NaCu3TiS4 (P-43m) / DFT-PBEsol / computed band gap: 1.64 eV